Simulation summary

Σ99 (771)[1-10] symmetric tilt grain boundary in fcc Cu, pulled along its normal at 0 K with the lateral lattice held, 66-site bicrystal 2.5 Å across at its narrowest with boundaries 12 Å apart, 450 eV cutoff by PBEsol (remark: not checked against measurements; a lower structure of the boundary exists; a rearranged structure's, as it gave way in part first, so it may depend much on the loading steps; usually a few % past an instability) => ideal tensile strength σ_max (peak normal stress) 22.9 GPa
AlN [F4̄3m], in tension along [111], other stresses relaxed by r2SCAN (remark: this method missed its lab check) => ideal tensile strength (first maximum of the true stress) 43.2 GPa, normalised ideal strength σ_id/E 0.095
Ru [P63/mmc], ordered alloy with Se on 1 of 16 Ru sites, neutral Ru15Se cell of symmetry Pm, in tension along [0001], other stresses relaxed by r2SCAN (remark: not checked against measurements; run without spin, though a magnetic state lies lower at the highest stress; the cell distorts with no load, and only one orientation of that was followed; earlier instabilities weren't tested; the pure host has one before its peak) => ideal tensile strength (first maximum of the true stress) 28.5 GPa, engineering tensile strain at peak stress 10 %, ideal tensile strength change (σ_alloy − σ_host)/σ_host -37.4 %